Q: What does HSE06 on r²SCAN geometries give for an O atom (bonded to 4 In; 3.49 Å from the defect) at an O vacancy holding two H (charge 0; as two H on metals; the missing O was bonded to 2 In and 1 Zn; nearest metals In at 2.1 Å, In at 2.1 Å, Zn at 2.2 Å, In at 3.2 Å and Zn at 3.2 Å) in a-InGaZnO (In:Ga:Zn = 5:1:3) (remark: such values missed their lab check; a learned potential made the glass)?
A: The quadrupole coupling C_Q of ¹⁷O is -2.72 MHz.

Q: What does LAK on r²SCAN geometries give for an O atom (bonded to 2 In and 1 Ga; 3.73 Å from the defect) at an O vacancy (charge 0; the missing O was bonded to 2 In and 1 Ga; nearest metals Ga at 1.6 Å, In at 1.9 Å, In at 2.6 Å, Zn at 2.7 Å and Zn at 2.9 Å) in a-InGaZnO (In:Ga:Zn = 2:1:1) (remark: such values missed their lab check; a learned potential made the glass)?
A: The quadrupole coupling C_Q of ¹⁷O is 5.49 MHz.

Task: estimate the LAK on r²SCAN geometries result for an O atom (bonded to 2 Ga and 1 Zn at 1.83 to 1.96 Å) in reduced-density amorphous InGaZnO₄ (ρ = 5.24 g cm⁻³) (pristine structure from quench run 1) (remark: such values missed their lab check; a learned potential made the glass).
Answer: quadrupole coupling C_Q of ¹⁷O 4.69 MHz

Q: What does LAK on r²SCAN geometries give for an O atom (bonded to 1 In, 1 Ga and 2 Zn; 3.40 Å from the defect) at an O vacancy holding one H (charge +1; as H on metal; the missing O was bonded to 2 In and 1 Zn; nearest metals In at 1.8 Å, Zn at 1.9 Å, In at 2.1 Å, In at 3.3 Å and Zn at 3.4 Å) in a-InGaZnO (In:Ga:Zn = 3:1:1) (remark: such values missed their lab check; a learned potential made the glass; includes a lasting rearrangement of the glass)?
A: The quadrupole coupling C_Q of ¹⁷O is 0.78 MHz.

Q: What does HSE06 on r²SCAN geometries give for an O atom (of a hydroxyl; neighbours In at 2.20 Å (which has 6 O), In at 2.20 Å (4 O), In at 2.25 Å (6 O); H at 0.999 Å; 1.0 Å from the defect) at an O vacancy holding two H (charge +2; as one H on metal and a hydroxyl; the missing O was bonded to 2 In, 1 Ga and 1 Zn; nearest metals In at 2.0 Å, In at 2.2 Å, Ga at 2.2 Å, Zn at 2.9 Å and Ga at 3.4 Å) in amorphous In-Ga-Zn oxide (In:Ga:Zn = 3:1:2) (remark: such values missed their lab check; a learned potential made the glass)?
A: The quadrupole coupling C_Q of ¹⁷O is -4.39 MHz and the field-gradient asymmetry η is 0.57.

Q: What does LAK on r²SCAN geometries give for an O atom (bonded to 1 Ga and 3 Zn; 3.94 Å from the defect) at interstitial H (charge -1; as a hydroxyl; nearest metals Zn at 2.4 Å, Zn at 2.4 Å, Zn at 2.6 Å, Zn at 2.7 Å and In at 2.7 Å) in a-InGaZnO (In:Ga:Zn = 1:3:6) (remark: such values missed their lab check; a learned potential made the glass; it may ionize in a larger cell; metals trap two of the electrons, and in HSE06 such forms are almost never as stable as charge +1)?
A: The quadrupole coupling C_Q of ¹⁷O is 2.83 MHz.

Q: What does r2SCAN give for an O atom (bonded to 1 In, 1 Ga and 2 Zn; 3.45 Å from the defect) at interstitial H (charge -1; as a hydroxyl; nearest metals Zn at 2.4 Å, Zn at 2.5 Å, In at 2.7 Å, Zn at 2.9 Å and Zn at 3.3 Å) in a-InGaZnO (In:Ga:Zn = 5:1:6) (remark: such values missed their lab check; a learned potential made the glass; it may ionize in a larger cell; metals trap two of the electrons, and in HSE06 such forms are almost never as stable as charge +1; the sign means little, as η is near 1)?
A: The quadrupole coupling C_Q of ¹⁷O is -1.70 MHz and the field-gradient asymmetry η is 0.94.

Q: What does r2SCAN give for an O atom (bonded to 2 In and 2 Zn at 2.01 to 2.12 Å) in a-InGaZnO (In:Ga:Zn = 1:1:2) (pristine structure from quench run 6) (remark: such values missed their lab check; a learned potential made the glass)?
A: The quadrupole coupling C_Q of ¹⁷O is 2.05 MHz and the field-gradient asymmetry η is 0.72.

Q: What does r2SCAN give for an O atom (bonded to 3 In; 2.35 Å from the defect) at interstitial H (charge -1; as a hydroxyl; nearest metals Zn at 2.3 Å, Zn at 2.5 Å, In at 2.7 Å, In at 2.9 Å and In at 2.9 Å) in amorphous ternary oxide containing indium and zinc in a mole ratio of 2 to 1 (remark: such values missed their lab check; a learned potential made the glass; it may ionize in a larger cell; metals trap two of the electrons, and in HSE06 such forms are almost never as stable as charge +1; includes a lasting rearrangement of the glass)?
A: The quadrupole coupling C_Q of ¹⁷O is 3.22 MHz and the field-gradient asymmetry η is 0.71.

Q: What does r2SCAN give for an O atom (bonded to 1 In, 2 Ga and 1 Zn; 2.83 Å from the defect) at an O vacancy holding one H (charge +1; as H on metal; the missing O was bonded to 3 Ga and 1 Zn; nearest metals Ga at 1.8 Å, Ga at 2.2 Å, Ga at 2.3 Å, Zn at 2.3 Å and Ga at 2.9 Å) in a-InGaZnO (In:Ga:Zn = 1:3:2) (remark: such values missed their lab check; a learned potential made the glass)?
A: The quadrupole coupling C_Q of ¹⁷O is -2.10 MHz and the field-gradient asymmetry η is 0.58.

Task: estimate the HSE06 on r²SCAN geometries result for an O atom (bonded to 2 In and 2 Zn; 3.42 Å from the defect) at an O vacancy holding one H (charge +1; as H on metal; the missing O was bonded to 3 In and 1 Ga; nearest metals In at 1.9 Å, In at 2.5 Å, In at 2.6 Å, Ga at 2.7 Å and Zn at 3.0 Å) in a-InGaZnO (In:Ga:Zn = 1:2:1) (remark: such values missed their lab check; a learned potential made the glass; includes a lasting rearrangement of the glass).
Answer: quadrupole coupling C_Q of ¹⁷O -1.65 MHz

Task: estimate the LAK on r²SCAN geometries result for an O atom (bonded to 2 In and 1 Zn; 2.77 Å from the defect) at interstitial H (charge -1; as H on metal; nearest metals In at 1.7 Å, In at 2.0 Å, Ga at 2.6 Å, Ga at 2.7 Å and Ga at 3.5 Å) in a-InGaZnO (In:Ga:Zn = 3:2:1) (remark: such values missed their lab check; a learned potential made the glass; usually not the lowest form at this charge).
Answer: quadrupole coupling C_Q of ¹⁷O 4.54 MHz

Q: What does HSE06 on r²SCAN geometries give for an O atom (bonded to 1 In, 1 Ga and 1 Zn; 2.63 Å from the defect) at an O vacancy holding one H (charge +1; as H on metal; the missing O was bonded to 1 In, 2 Ga and 1 Zn; nearest metals Ga at 1.8 Å, Zn at 2.0 Å, Ga at 2.3 Å, In at 2.6 Å and In at 3.3 Å) in a-InGaZnO (In:Ga:Zn = 2:1:3) (remark: such values missed their lab check; a learned potential made the glass; the sign means little, as η is near 1)?
A: The quadrupole coupling C_Q of ¹⁷O is -4.99 MHz.

Q: What does r2SCAN give for an O atom (of a hydroxyl; neighbours Zn at 2.10 Å (which has 4 O), In at 2.17 Å (5 O), In at 2.27 Å (5 O); H at 1.012 Å; 1.01 Å from the defect) at an O vacancy holding two H (charge +2; as one H on metal and a hydroxyl; the missing O was bonded to 3 In and 1 Zn; nearest metals Zn at 1.9 Å, In at 2.1 Å, In at 2.2 Å, In at 2.4 Å and In at 3.6 Å) in a-InGaZnO (In:Ga:Zn = 4:1:1) (remark: such values missed their lab check; a learned potential made the glass)?
A: The quadrupole coupling C_Q of ¹⁷O is -3.26 MHz and the field-gradient asymmetry η is 0.69.

Q: What does r2SCAN give for an O atom (neighbours In at 2.08 Å (which has 5 O), In at 2.09 Å (5 O), In at 2.14 Å (6 O); 2.43 Å from the defect) at an O vacancy holding one H (charge +1; as H on metal; the missing O was bonded to 3 In and 1 Ga; nearest metals Ga at 1.9 Å, In at 2.2 Å, In at 2.5 Å, In at 2.8 Å and In at 3.2 Å) in amorphous ternary oxide containing indium and gallium in a mole ratio of 1 to 1 (remark: such values missed their lab check; a learned potential made the glass)?
A: The quadrupole coupling C_Q of ¹⁷O is 4.92 MHz and the field-gradient asymmetry η is 0.55.

Q: What does r2SCAN give for an O atom (bonded to 3 In; 2.61 Å from the defect) at an O vacancy holding two H (charge +2; as one H on metal and a hydroxyl; the missing O was bonded to 3 In; nearest metals In at 2.0 Å, In at 2.2 Å, In at 2.2 Å, Ga at 3.0 Å and Zn at 3.1 Å) in a-InGaZnO (In:Ga:Zn = 4:2:3) (remark: such values missed their lab check; a learned potential made the glass)?
A: The quadrupole coupling C_Q of ¹⁷O is 5.77 MHz and the field-gradient asymmetry η is 0.33.

Q: What does HSE06 on r²SCAN geometries give for an O atom (bonded to 4 In at 2.13 to 2.24 Å) in amorphous ternary oxide containing indium and gallium in a mole ratio of 2 to 1 (pristine structure from quench run 1) (remark: such values missed their lab check; a learned potential made the glass)?
A: The quadrupole coupling C_Q of ¹⁷O is 2.95 MHz.

Q: What does HSE06 on r²SCAN geometries give for an O atom (bonded to 1 In and 3 Zn at 1.95 to 2.13 Å) in amorphous ternary oxide containing indium and zinc in a mole ratio of 1 to 1 (pristine structure from quench run 4) (remark: such values missed their lab check; a learned potential made the glass; the sign means little, as η is near 1)?
A: The quadrupole coupling C_Q of ¹⁷O is -2.93 MHz.

Q: What does HSE06 on r²SCAN geometries give for an O atom (bonded to 1 Ga and 2 Zn; to 1 Ga and 3 Zn without the defect; 3.48 Å from the defect) at an O vacancy (charge +2; the missing O was bonded to 1 Ga and 2 Zn; nearest metals Zn at 2.5 Å, Zn at 2.5 Å, Ga at 2.9 Å, Ga at 3.1 Å and Ga at 3.4 Å) in amorphous ternary oxide containing gallium and zinc in a mole ratio of 1 to 2 (remark: such values missed their lab check; a learned potential made the glass; includes a lasting rearrangement of the glass)?
A: The quadrupole coupling C_Q of ¹⁷O is 3.41 MHz.

Q: What does r2SCAN give for an O atom (bonded to 2 Ga and 1 Zn; 3.12 Å from the defect) at an O vacancy (charge +2; the missing O was bonded to 2 In, 1 Ga and 1 Zn; nearest metals Zn at 1.9 Å, In at 2.3 Å, In at 2.5 Å, Ga at 2.5 Å and Ga at 3.6 Å) in a-InGaZnO (In:Ga:Zn = 10:1:1) (remark: such values missed their lab check; a learned potential made the glass)?
A: The quadrupole coupling C_Q of ¹⁷O is 4.53 MHz and the field-gradient asymmetry η is 0.15.

Q: What does HSE06 on r²SCAN geometries give for an O atom (bonded to 3 Ga; 1.85 Å from the defect) at an O vacancy (charge +2; the missing O was bonded to 3 Ga; nearest metals Ga at 2.0 Å, Ga at 2.1 Å, Ga at 2.2 Å, Ga at 2.9 Å and Ga at 3.5 Å) in a-InGaZnO (In:Ga:Zn = 1:4:1) (remark: such values missed their lab check; a learned potential made the glass; includes a lasting rearrangement of the glass)?
A: The quadrupole coupling C_Q of ¹⁷O is 5.64 MHz.

Q: What does r2SCAN give for an O atom (bonded to 3 In; 3.18 Å from the defect) at an O vacancy holding one H (charge +1; as H on metal; the missing O was bonded to 4 In; nearest metals In at 1.9 Å, In at 2.2 Å, In at 2.3 Å, In at 2.5 Å and In at 3.7 Å) in amorphous In2O3 (remark: such values missed their lab check; a learned potential made the glass)?
A: The quadrupole coupling C_Q of ¹⁷O is 4.98 MHz and the field-gradient asymmetry η is 0.12.

Q: What does LAK on r²SCAN geometries give for an O atom (neighbours Zn at 1.88 Å (which has 4 O), Zn at 1.92 Å (4 O), In at 2.27 Å (6 O), Zn at 2.47 Å (4 O); 2.57 Å from the defect) at an O vacancy holding one H (charge -1; as H on metal; the missing O was bonded to 4 Zn; nearest metals Zn at 1.1 Å, Zn at 1.6 Å, Zn at 2.2 Å, Zn at 3.2 Å and Zn at 3.3 Å) in a-InGaZnO (In:Ga:Zn = 1:1:4) (remark: such values missed their lab check; a learned potential made the glass; metals trap two of the electrons, and in HSE06 such forms are almost never as stable as charge +1; includes a lasting rearrangement of the glass)?
A: The quadrupole coupling C_Q of ¹⁷O is -1.06 MHz and the field-gradient asymmetry η is 0.41.

Q: What does LAK on r²SCAN geometries give for an O atom (bonded to 1 Ga and 2 Zn; 3.09 Å from the defect) at interstitial H (charge -1; as H on metal; nearest metals Ga at 1.6 Å, Ga at 2.2 Å, Ga at 3.0 Å, Zn at 3.1 Å and Zn at 3.3 Å) in amorphous Ga-Zn oxide (Ga:Zn = 1:1) (remark: such values missed their lab check; a learned potential made the glass; usually not the lowest form at this charge)?
A: The quadrupole coupling C_Q of ¹⁷O is -3.04 MHz.